DFT results

Task: estimate the PET-OMat-S (machine-learned potential) result for Ti4Pd4AgAu3 (#44).
Answer: B0 150 GPa

Q: What does HSE06 give for MoPd8 (#139) (ε_biax = -1.5% in the (001) plane) (remark: doubtful: the average over energy may be far from the value at the Fermi level itself, and can even change the other way)?
A: The density of electronic states g(E) within roughly 0.2 eV on either side of the Fermi level is 0.442 states/eV per atom.

Task: estimate the PBEsol+DMFT result for V3Ag2 (#139).
Answer: largest persistent d-electron local moment in the paramagnet 0.303 μB, maximum equal-time d-shell moment 1.990 μB and mass enhancement m*/m 1.294

Q: What does r²SCAN give for Ti2Mo2Ru (#139) (-2.4% uniaxial strain parallel to [100])?
A: The unit-cell parameter c is 15.81 Å, the density is 8.600 g/cm³, the avg. NN distance rNN is 2.652 Å, the shortest Ru–X distance (X in the first shell) is 2.660 Å, the first-shell Ru bond distance (max.) is 2.660 Å and the strain averaged over the two transverse directions is 0.541 %.

Task: estimate the MEAM (force field) result for Pt5Ni7 (P2).
Answer: frequency of the lowest Γ-point optical mode (negative values denote imaginary frequencies) 70.39 1/cm

Q: What does r²SCAN give for Al7P5As2 (R3m)?
A: The CBM effective mass is 0.33 m₀.

Task: estimate the LDA+U result for FeO4 (#121).
Answer: mean atomic volume 11.4 Å3/atom

Q: What does PBEsol give for Cd2Cu4S5Se (#156)?
A: The mean atomic volume is 19.6 Å3/atom.